First-principles data

With PBEsol on r2SCAN+rVV10 geometries, we obtain for a free-standing (001) film of 4 cation layers cut from tetragonal (P42/nmc) HfO2 (indexed on a 3.6 × 3.6 × 5.2 Å cell, bare) (remark: not checked against measurements; it may have no barrier to the lower form; only metastable) a surface energy (mean of both faces) of 1.4 J/m2, an energy relative to the bulk monoclinic (P21/c) phase of 701.4 meV per cation and a magnitude of the difference between its faces' vacuum levels of 0.00 eV.
Calculations on a free-standing (100) film of 6 cation layers cut from polar orthorhombic (Pca21) Hf0.5Zr0.5O2 (polar axis c, Hf and Zr in alternate planes, with 2 NH3 taken up on each face per 26 Å² cell) with r2SCAN on r2SCAN+rVV10 geometries (remark: not checked against measurements) yield a surface energy (mean of both faces, relative to the crystal and free NH3 at 0 K) of 0.6 J/m2, an energy relative to the bulk monoclinic (P21/c) phase and free NH3 at 0 K of 200.7 meV per cation, an energy of the crystal that it was cut from relative to the bulk monoclinic (P21/c) phase of 54.6 meV per cation and an energy change from the bare film (per NH3 taken up, negative if favorable) of -0.836 eV.
Calculations on a freestanding (110)-oriented ZrO2 thin film 8 cation layers thick, cut from the ferroelectric orthorhombic Pca2_1 phase (polar axis along c, clean surfaces) with r2SCAN+rVV10 (remark: not checked against measurements) yield a surface energy (mean of both faces) of 1.9 J/m2, an energy relative to the bulk monoclinic (P21/c) phase of 581.4 meV per cation, an energy of the crystal that it was cut from relative to the bulk monoclinic (P21/c) phase of 34.8 meV per cation and a magnitude of the difference between its faces' vacuum levels of 0.00 eV.